Calculated properties

Within r²SCAN, silver indium molybdate (AgInMo2O8) [P-3m1, no. 164] is found to have a m_n* parallel to the (001) plane of 2.2 m₀ and an electron m* (∥ c) of 11 m₀.
Within r2SCAN+rVV10, CsAgPmCl5 [C2/c, no. 15] is found to have an effective electron mass at 15° to the ab-plane normal of 0.52 m₀, an electron mass parallel to the b-axis of 0.85 m₀ and an electron mass 15° off the a-axis of 1.1 m₀.
Within r2SCAN+rVV10, C6H8N2O6 [P-1, no. 2] is found to have an electron mass 17° off the a-axis of 1.9 m₀, an electron effective mass along an axis tilted 9 degrees from [11−1] of 5.0 m₀ and an electron effective mass along an axis tilted 25 degrees from [011] of 9.6 m₀.
Within r2SCAN+U, K3NiPd3O8 [C2/m, no. 12] is found to have an electron mass parallel to the b-axis of 1.7 m₀, an electron mass 8° off the c-axis of 2.8 m₀ and an effective mass of conduction electrons along a direction inclined 8° to the reciprocal lattice vector a* of 13 m₀.